Calculated properties

reaction Cu(dmap)2* → Cu(CH3N(CH3)CH2C(CH3)O)(dmap)* + H* on Al-terminated θ-CuAl2(001) precovered with 2.7 C2H5 per nm², dmap being 1-dimethylamino-2-propoxide, 1.83 nm² cell, dmap: 1-dimethylamino-2-propoxide | rev-vdW-DF2 (remark: this method missed its lab check on clean surfaces' barriers; the surface itself rearranges; an adsorbed state may be short-lived; further bonds break past the saddle) | intrinsic activation energy of the surface step, from the adsorbed reactant 1.55 eV
NH2_ads → NH_ads + H_ads on aluminum-terminated Ni2Al3(10-11) | r²SCAN+rVV10//rev-vdW-DF2 (remark: the same calculation in rev-vdW-DF2 missed its lab check) | intrinsic activation energy of the surface step, from the adsorbed reactant 1.66 eV
the reaction Ti(CH3CH(CH3)O)4* → Ti(CH3CH(CH3)O)3* + CH3CH(CH3)O* on Si-terminated C54-TiSi2(111) precovered with 13.2 H per nm², 1.82 nm² cell | rev-vdW-DF2 (remark: this method missed its lab check on clean surfaces' barriers; the surface itself rearranges; the layer has a lower arrangement that the search missed; the saddle has no imaginary mode on a rigid slab; the search may have missed a lower arrangement of the layer; may include a further rebuilding of the surface) | intrinsic activation energy of the surface step, from the adsorbed reactant 1.46 eV
CH2CCHCCH_ads → CH2CCHCC_ads + H_ads on aluminum-terminated NiAl(100) | optB88-vdW//rev-vdW-DF2 (remark: the same calculation in rev-vdW-DF2 missed its lab check) | intrinsic activation energy of the surface step, from the adsorbed reactant 1.33 eV | transition-state level on the energy profile, with the gas-phase reactant as zero -3.22 eV
SiCl2I2_ads → SiCl2I_ads + I_ads on silicon-terminated Mo5Si3(110) | RPBE//rev-vdW-DF2 (remark: DFT didn't follow the whole path; the reactant is unbound in this method, so this means little) | intrinsic activation energy of the surface step, from the adsorbed reactant 0.19 eV
decomposition of surface-bound (CH3)2NNH2 to surface-bound CH3N(CH3)NH and hydrogen adatom on Pt(111) | RPBE//rev-vdW-DF2 | intrinsic activation energy of the surface step, from the adsorbed reactant 1.17 eV | transition-state level on the energy profile, with the gas-phase reactant as zero 0.56 eV
the reaction RuH2(PF3)4* → RuH2(PF3)3* + PF3* on Al-terminated RuAl(100) precovered with 14.9 Al per nm², 1.61 nm² cell | r²SCAN+rVV10//rev-vdW-DF2 (remark: the same calculation in rev-vdW-DF2 missed its lab check on clean surfaces' barriers; the layer is metastable) | intrinsic activation energy of the surface step, from the adsorbed reactant 0.71 eV | transition-state level on the energy profile, with the gas-phase reactant as zero 0.04 eV
reaction Ni(CH2CHCH2)(Cp)* → Ni(cyclo[CCHCHCHCH])(CH2CHCH2)* + H* on Si-terminated NiSi2(111) precovered with 5.2 CH2CHCH2 per nm², 1.15 nm² cell | r²SCAN+rVV10//rev-vdW-DF2 (remark: the same calculation in rev-vdW-DF2 missed its lab check on clean surfaces' barriers; the surface itself rearranges; the layer rearranges into a lower form than its reference; the layer has a lower arrangement that the search missed; the saddle has no imaginary mode on a rigid slab; counts from the reactant's rearranged layer; the search may have missed a lower arrangement of the layer; a lower path may have been missed) | intrinsic activation energy of the surface step, from the adsorbed reactant 2.65 eV
reaction Si2H6* → 2 SiH3* on Si-terminated IrSi(011) (axes b < a < c) precovered with 2.5 CH2CHCH2 per nm², 1.57 nm² cell | RPBE//rev-vdW-DF2 (remark: it may split as it lands; the path may rise further; only an estimate, as no saddle converged; the reactant is unbound in this method, so this means little) | intrinsic activation energy of the surface step, from the adsorbed reactant 1.09 eV
MoOBr2* → MoOBr* + Br* on O-precovered, Si-terminated Mo3Si(110) (11.8 O/nm²), 1.35 nm² cell | optB88-vdW//rev-vdW-DF2 (remark: the same calculation in rev-vdW-DF2 missed its lab check on clean surfaces' barriers; the surface itself rearranges; the layer rearranges into a higher form than its reference, and a lower one may exist; the layer has a lower arrangement that the search missed; the saddle has no imaginary mode on a rigid slab) | intrinsic activation energy of the surface step, from the adsorbed reactant 0.10 eV
reaction MoH2Cp2* → MoH2(cyclo[CCHCHCHCH])(Cp)* + H* on Mo(110) | rev-vdW-DF2 (remark: this method missed its lab check; an adsorbate's ring lies on the surface, and has nearly left its metal; it probably has a faster way to split) | intrinsic activation energy of the surface step, from the adsorbed reactant 0.95 eV
the reaction SiCl4* → SiCl3* + Cl* on Ni-terminated δ-Ni2Si(100) (axes b < a < c) precovered with 2.9 PF3 per nm², 1.05 nm² cell | optB88-vdW//rev-vdW-DF2 (remark: the same calculation in rev-vdW-DF2 missed its lab check on clean surfaces' barriers; the layer rearranges into a higher form than its reference, and a lower one may exist; the saddle is mainly another motion than the bond's breaking) | intrinsic activation energy of the surface step, from the adsorbed reactant 0.55 eV | reverse activation energy relative to the separately adsorbed products 1.67 eV